Simulation summary

We ran PET-OMAD-S (machine-learned potential) on GeHfSiN4 [Pm] and found that its elastic Debye temperature is 430.7 K.